DFT results

## [Sc(C6H4O2)(OH)(H2O)3] dissolved in water, octahedral, singlet, ligand bound by 2 phenolic O; ligand, in any protonation state: catecholate
B3LYP-D4/C-PCM with 12 explicit outer waters results
mean bond length from Sc to the ligand's phenolic O: 2.080 Å
mean Sc–O(hydroxo) distance: 2.039 Å
mean Sc–O(aqua) distance: 2.209 Å
number of hydrogen bonds donated to outer-sphere water molecules: 6
number of hydrogen bonds accepted from outer-sphere water molecules: 7